## (0001)-oriented wurtzite Zn0.67Mg0.33O between short-circuited nitrogen-terminated VN(111) electrodes, 8 cation planes in the film, cation-ordered with zigzag chains of the minority species, lattice mismatch taken up by straining the rock-salt VN, sharp-interface monodomain model
r²SCAN+rVV10 results
remark: not checked against measurements
algebraically smaller principal strain of the electrode made commensurate with the film (compression negative): -3.2 %
maximum principal strain of the electrode matched to the film (tensile positive): -3.2 %